[r²SCAN] B2C35OSi34 [#25]: net magnetic moment μ = 0.00 μB/atom
[B3LYP] BGe2Li5O8 [#1]: net magnetic moment μ = 0.00 μB/atom
[r2SCAN+rVV10] Ag12Cd5HfSe12Sn5TcTe12 [#5]: net magnetic moment μ = 0.00 μB/atom
[r2SCAN+rVV10] MgRb2S3 [#2]: net magnetic moment μ = 0.00 μB/atom
[r²SCAN] MnWZr [#74]: net magnetic moment μ = 0.00 μB/atom
[r²SCAN] NiP2Ru [#31]: net magnetic moment μ = 0.00 μB/atom
[r²SCAN] FeSbTi [#186]: net magnetic moment μ = 0.00 μB/atom
[r²SCAN] NaO3W [#204]: net magnetic moment μ = 0.00 μB/atom
[r²SCAN] Li4Mg5O12Ta2 [#22]: net magnetic moment μ = 0.00 μB/atom
[r2SCAN+U] CuLiNd3O28S4SnTe4 [#1] (remark: 4f moments left out; the magnetic order is undecided): net magnetic moment μ = 0.02 μB/atom
[r²SCAN] SiC [I-43d]: net magnetic moment μ = 0.00 μB/atom
[r²SCAN] 1T-ZrTe2 [P-3m1]: net magnetic moment μ = 0.00 μB/atom
[r2SCAN+rVV10] Cs4CaH4S [I4/m]: net magnetic moment μ = 0.00 μB/atom
[r²SCAN] ZrVCu4 [F-43m]: net magnetic moment μ = 0.73 μB/atom
[r2SCAN+rVV10] BaY4Ga4 [Pmmn] (remark: the magnetic order is undecided): net magnetic moment μ = 0.10 μB/atom
[r2SCAN+rVV10] AlKSeTe [#15]: net magnetic moment μ = 0.00 μB/atom